Computed values

At the rMS-RPBEl level, tetragonal Y5LiIn4 (space group P4/mmm, tetragonal) (at 1 GPa) shows a theoretical E_gap of 0.00 eV.
At the MACE-MPA-0 (machine-learned potential) level, Co3Al2 (space group R-3m) (-0.8% uniaxial strain along [0001]) shows a mean atomic volume of 12.6 Å³ per atom.
According to DFT-r2SCAN, monoclinic PbHgTe2 (space group C2, monoclinic) has a mean atomic volume of 31.9 Å³ per atom.
At the r2SCAN+D3(BJ) level, orthorhombic C8O4Te2 (space group Pnnm, orthorhombic) (+2% biaxial strain in the (001) plane) shows a total energy per atom referenced to zero strain of 0.879 meV atom⁻¹ and a half-trace of the in-plane stress tensor (compression negative) of 0.403 GPa.
At the WC level, tetragonal HgGaTe2 (space group I4/mcm, tetragonal) shows a density of states N(E) averaged over approximately EF ± 0.2 eV of 0.534 states/eV per atom.
According to B3PW91, tetragonal CaMoO4 (space group P4/nbm, tetragonal) has an E_onset (α = 10 μm⁻¹) of 5.557 eV, a power reflection coefficient at 589 nm of 12.29 %, a real part of the complex refractive index at 589 nm of 2.079, an imaginary refractive index (589 nm) of 0.000, a real part of the complex refractive index at 193 nm of 2.647 and an imaginary refractive index (193 nm) of 1.381. As measured, CaMoO4 (powellite, tetragonal, I41/a) has a refractive index of 1.974 (at 589 nm).
At the DFT-HSE06 level, orthorhombic Ti3Re4Si (space group Pmmm, orthorhombic) (remark: doubtful: it includes the strain energy of another functional's geometry) shows a ΔHf of -0.46 eV per atom.
At the TASK level, orthorhombic PtSeO4 (space group Cmcm, orthorhombic) (at 5 GPa) shows a theoretical direct band gap of 0.718 eV.
At the DFT (LDA) level, rhombohedral Rh4Sb4SeS3 (space group R3, rhombohedral) (+3% biaxial strain in the (0001) plane) shows a theoretical E_gap of 0.60 eV.
At the DFT (LDA) level, tetragonal HfPd2 (space group I4/mmm, tetragonal) (remark: doubtful: it includes the strain energy of another functional's geometry) shows a ΔHf of -0.82 eV per atom.
According to HSE03, monoclinic Ba2Sr4N3H3 (space group C2/m, monoclinic) (+0.5% biaxial strain in the (010) plane) has a theoretical direct band gap of 2.415 eV, a total energy per atom referenced to zero strain of 0.248 meV atom⁻¹ and a half-trace of the in-plane stress tensor (compression negative) of 0.384 GPa.
At the AK13 level, Nb2O5 (space group P-1) (at 16 GPa) (remark: doubtful) shows an average electron effective mass of 1.45 m_e. Experiment gives Nb2O5 (phase not stated) at ambient pressure an electron mass of 3 m_e (density-of-states).
At the PET-OMat-S (machine-learned potential) level, rhombohedral LaInS2 (space group R-3m, rhombohedral) (+1.5% biaxial strain in the (0001) plane) shows a total energy per atom referenced to zero strain of 2.769 meV atom⁻¹ and a half-trace of the in-plane stress tensor (compression negative) of 1.013 GPa.
According to PET-OMat-S (machine-learned potential), tetragonal ZrNbPd12Sb2 (space group I4/mmm, tetragonal) has a bulk modulus K of 151 GPa.
At the DFT-r2SCAN level, rhombohedral W2Ru5 (space group R-3m, rhombohedral) (+2.4% biaxial strain in the (0001) plane) shows a theoretical E_gap of 0.00 eV.
At the DFT-r2SCAN level, hexagonal La3IrNi2Pb3 (space group P-62m, hexagonal) (-2.25% biaxial strain in the (0001) plane, other dimensions held) shows a mean nearest-neighbour distance of 2.893 Å, a smallest first-neighbour distance of iridium of 2.859 Å and a longest center-to-vertex distance in the Ir coordination polyhedron of 3.061 Å.